Simulation summary

Calculations on interstitial oxygen in an a-HfO2 stack contacted on both sides by TaN(001) electrodes (interface 1, 3.3 Å on the electrode side, density per area 8.0×10¹³ cm⁻²) with HSE06 hybrid DFT (remark: one site in one model) yield a Bader charge of the O atom of -1.31 e. Calculations on the I2-type BSF on (0001) in CSi [P63mc] (image separation of 50 Å) with TASK on r2SCAN geometries (remark: not checked against measurements) yield a calculated band gap narrowing of 0.393 eV, a valence band edge relative to the perfect crystal's of 0.050 eV and a conduction band edge relative to the perfect crystal's of -0.343 eV. Calculations on the electron-attachment-induced cleavage of vapor-phase VH3 into neutral VH2 and the atomic hydrogen anion with PBE0-D3(BJ)//ωB97X-D3(BJ) (remark: not checked against measurements) yield a thermochemical threshold energy at 0 K of 1.54 eV. With r2SCAN-D4//ωB97X-D3(BJ), we obtain for the gas-phase dissociative ionization e⁻ + GeH2Me → GeHMe⁺ + H + 2 e⁻ (remark: not checked against measurements) a thermochemical threshold energy at 0 K of 10.79 eV. With optB88-vdW on rev-vdW-DF2 geometries, we obtain for an ordered monolayer of the alkyne C6H10 (R-C≡CH → RCC* + ½ H2, R = butyl) on Cu(111) (clean surface) (areal density 5.21 nm⁻², 2-molecule supercell) (remark: this kind of calculation missed its lab check; such changes were mostly too negative; noisy by about 0.05 eV) a change in work function on coating of -1.97 eV. With transition-state theory on r2SCAN+rVV10, we obtain for tetrakis(dimethylamido)molybdenum adsorbed on a full inhibitor layer of butanethiol (bound by BuSH → C4H9* + S* + ½ H2; 2.7 per nm²) on bare (110) face of tungsten (surface cell area 1.48 nm²) (remark: not checked against measurements; with estimated vibrations) a Arrhenius activation energy of molecular desorption (250 °C) of 0.86 eV, a log10 of the prefactor of molecular desorption in s⁻¹ (250 °C) of 18.6, a log10 of the rate constant of molecular desorption in s⁻¹ (150 °C) of 8.4, a log10 of the rate constant of molecular desorption in s⁻¹ (250 °C) of 10.4 and a log10 of the rate constant of molecular desorption in s⁻¹ (350 °C) of 11.7. With HSE06-D3(BJ)//r2SCAN+rVV10, we obtain for the reaction N-H* + Si2H6 → N-SiH3* + SiH4 (first ligand exchange) on beta-Si3N4 (0001) surface, 6.0 NH2/nm² + 6.0 NH/nm² (1.50 nm² supercell) (remark: not checked against measurements) an adsorption energy before reaction (negative if bound) of -0.44 eV, a reaction energy (from the separated reactants to the separated products) of -0.71 eV, a reaction energy (from the separated reactants to the adsorbed products, before desorption) of -0.98 eV and a desorption energy of the gaseous product of 0.27 eV. With harmonic transition-state theory on r2SCAN+rVV10//rev-vdW-DF2, we obtain for SiF_ads + H_ads -> HF_ads + Si_ads on CoSi(100) (mixed Co/Si-terminated) (remark: the same calculation in rev-vdW-DF2 missed its lab check on barriers; the slab's lower magnetic state isn't used) a log10 of the forward rate constant in s⁻¹ (200 °C, per site at unit coverages) of -5.5, a log10 of the forward rate constant in s⁻¹ (300 °C, per site at unit coverages) of -2.2, a log10 of the forward rate constant in s⁻¹ (400 °C, per site at unit coverages) of 0.1 and a log10 of the backward rate constant in s⁻¹ (300 °C, per site at unit coverages) of 8.3. With r2SCAN-D4/SMD//B3LYP-D4 with no outer waters, we obtain for the solution-phase equilibrium C5H7O2⁻ + [Ru(H2O)6]²⁺ ⇌ [Ru(C5H7O2)(H2O)4]⁺ + 2 H2O (solvent: water) (ligand, in any protonation state: acetylacetonate) (remark: the same calculation in ωB97M-V/SMD missed its lab check; the method's mean absolute error on like measurements is 8.8 log units; a structure keeps a stray imaginary mode) a log10 of the binding constant at 25 °C of 23.2. With r2SCAN+rVV10//rev-vdW-DF2, we obtain for the reaction CH3N(C)CHCN(CH2)CH3* + O* → CH3N(C)CHCN(CH)CH3* + OH* on the Co(0001) surface (remark: the same calculation in rev-vdW-DF2 missed its lab check; its magnetic state may differ from rev-vdW-DF2's) an activation barrier from the separately adsorbed reactants of 0.99 eV. Calculations on the Σ55 (9-52)[11-2] symmetric tilt grain boundary in bcc Mo with LAK + Landauer transport (remark: the same calculation in r2SCAN missed its lab check) yield a specific resistance of 1.06 fΩ m², a mean electron reflection probability of 55.2 % and a Landauer conductance per area of 0.5196 ×10¹⁵ S/m². With RPBE on rescaled r2SCAN geometries, we obtain for oxygen at an interstitial site (O_i) in titanium silicide TiSi2 [Fddd] (at 1 bar O2, assuming no compound formation) (remark: not checked against measurements; beyond the dilute limit, so only a formal value) a log10 of the solubility in O atoms per host atom (100 °C) of 2.1 and a log10 of the solubility in O atoms per host atom (400 °C) of -0.8.